reaction Ir(C2H4)2(acac)* → Ir(CH3C(O)CC(CH3)O)(C2H4)2* + H* on Ir(211) precovered with 2.2 Si per nm², 1.82 nm² cell, acac: acetylacetonate; RPBE//rev-vdW-DF2 (remark: an adsorbed state may be short-lived); reaction barrier measured from the adsorbed reactant: 1.01 eV
reaction Ru(cymene)(chd)* → Ru(cyclo[CH2CHCHCHCHCH])(cymene)* + H* on Ru(10-15) precovered with 5.9 CO per nm², 1.69 nm² cell, chd: 1,3-cyclohexadiene, cymene: p-cymene; r²SCAN+rVV10//rev-vdW-DF2 (remark: the same calculation in rev-vdW-DF2 missed its lab check on clean surfaces' barriers; an adsorbate's ring lies on the surface, and has nearly left its metal; the barrier may be too high, as the path starts above the reactants' lowest state); reaction barrier measured from the adsorbed reactant: 0.36 eV
decomposition of surface-bound MoO2Br2 to surface-bound MoO2Br and Br on Mo(321) with 7.2 coadsorbed CO per nm², surface cell area 1.11 nm²; r²SCAN+rVV10//rev-vdW-DF2 (remark: the same calculation in rev-vdW-DF2 missed its lab check on clean surfaces' barriers; the layer rearranges into a higher form than its reference, and a lower one may exist; it may split as it lands; the saddle has no imaginary mode on a rigid slab); reaction barrier measured from the adsorbed reactant: 0.54 eV
reaction Rh(cod)(Cp)* → Rh(cyclo[CCH2CH2CHCHCH2CH2CH])(Cp)* + H* on Rh(211) precovered with 7.9 NH per nm², 1.78 nm² cell, cod: 1,5-cyclooctadiene; optB88-vdW//rev-vdW-DF2 (remark: the same calculation in rev-vdW-DF2 missed its lab check on clean surfaces' barriers); reaction barrier measured from the adsorbed reactant: 1.45 eV; transition-state energy referenced to the vapor-phase reactant: 0.22 eV